- tetragonal CoNiAl<sub>2</sub> [No. 123]: DFT (PBE) volume 11.9 Å³ per atom
- monoclinic InGaSeTe [No. 8]: MACE-MPA-0 (machine-learned potential) bulk modulus 44 GPa
- orthorhombic HfZrTiN<sub>3</sub> [No. 44], -1.6% uniaxial strain along [100]: r2SCAN meta-GGA longest distance from Zr to its first shell of neighbours 2.295 Å, mean transverse strain 0.405 %
- monoclinic SnGe<sub>2</sub>Si<sub>3</sub>N<sub>8</sub> [No. 6], +1.2% biaxial strain in the (001) plane: PBE0@PBE calculated smallest direct gap 4.689 eV